rhombohedral Mg2AsCl(11-20) (R3m), 8.7 Å thin film by SCAN => electron affinity 4.2 eV
rhombohedral SnCSi6(11-20) (R3m), 3.8 Å thin film by PBEsol => electron affinity 4.5 eV
monoclinic MgSiO3(100) (C2/m), 5.2 Å thin film by PBEsol => electron affinity 3.4 eV
MgO, (001) slab, approximately 10 Å thick, with Ge on the outermost Mg sites by WC => electron affinity 3.0 eV
Ta2O5 (Pmmn), (010) surface, 19.5 Å film by PBE0@PBE => electron affinity 3.7 eV [experiment: Ta2O5 (phase not stated): electron affinity = 3.3 eV]
monoclinic InGa3Se4 (Cm), free-standing 2D crystal, number of layers: 2 by LDA (remark: doubtful) => electron affinity 4.3 eV
CO2, (0001) film, about 8 Å thick, with Se for the outermost O by HSE06@PBE => electron affinity 3.0 eV
hexagonal BN (P-6m2), free-standing 2D crystal, number of layers: 2 by LDA (remark: doubtful) => electron affinity 1.8 eV [experiment: BN (cubic, F-43m): electron affinity = -0.3 eV]
InGaSe2 (P-3m1), sheet, 3 layers by PBE+D3(BJ) (remark: doubtful) => electron affinity 4.6 eV
orthorhombic GeSiO4(100) (Pmn21), 7.0 Å thin film by PBE => electron affinity 5.9 eV
rhombohedral AuGaTe2(11-20) (R3m), 9.1 Å thin film by PBEsol => electron affinity 4.4 eV
tetragonal BaCdSbF(100) (P4/nmm), 9.1 Å thin film by r2SCAN => electron affinity 2.2 eV
monoclinic Mo2S3Se (C2/m), free-standing 2D crystal, layer count 1 by PBE+D3(BJ) (remark: doubtful) => electron affinity 3.8 eV
SnO2 (I4/m), (100) surface, 16.0 Å film by PBEsol => electron affinity 6.4 eV [experiment: SnO2 (P42/mnm): electron affinity = 4.45 eV]
tetragonal scheelite BiVO4(001) (I41/a), 5.8 Å thin film by PBEsol => electron affinity 4.7 eV
hexagonal LaCl3 (P63/m), (0001) surface, 8.8 Å film by PBEsol => electron affinity 3.5 eV
rhombohedral Sb2Se2Te (R3m), free-standing 2D crystal, number of layers: 2 by HSE06@PBE (remark: doubtful) => electron affinity 4.1 eV
GaAlNP (P3m1), (11-20) surface, 7.0 Å film by PBEsol => electron affinity 4.3 eV
tetragonal CdZnTe2(110) (I-42d), 8.9 Å thin film by PBE => electron affinity 3.7 eV
GaAlAsP (Cm), (010) surface, 11.8 Å film by HSE06@PBE => electron affinity 4.0 eV
β-TaNO(001), 5.2 Å thin film by PBE0@PBE => electron affinity 3.7 eV
orthorhombic Hg4ZnTe5(100) (Imm2), 6.7 Å thin film by LDA => electron affinity 4.2 eV
hexagonal HfSiC2(11-20) (P63mc), 8.3 Å thin film by PBE => electron affinity 2.7 eV
Cd2HgSeTe2 (P3m1), (11-20) surface, 9.0 Å film by HSEsol => electron affinity 4.0 eV
4H-SiC(10-10), H-capped slab of thickness 10.7 Å by PBEsol => electron affinity 2.3 eV
CdHgSeTe (P3m1), (11-20) surface, 8.8 Å film by PBEsol => electron affinity 4.0 eV
TiSiO4 (Cmmm), (010) surface, 6.2 Å film by PBE+U => electron affinity 5.7 eV
orthorhombic Sr2Ge(010) (Pnma), 10.2 Å thin film by revPBE+D3 => electron affinity 1.2 eV
karrooite (MgTi2O5), (001)-oriented surface, 10.1 Å thin film by PBE => electron affinity 3.9 eV
rhombohedral BiSbSe2Te (R3m), free-standing 2D crystal, number of layers: 2 by revPBE+D3(BJ) => electron affinity 4.5 eV
tetragonal Pb2SSe(100) (P4/nmm), 6.4 Å thin film by HSE06@PBE => electron affinity 3.8 eV
roquesite (CuInS2), (110)-oriented surface, 5.9 Å thin film by WC => electron affinity 4.3 eV [experiment: CuInS2 (chalcopyrite, I-42d): electron affinity = 4.04 eV]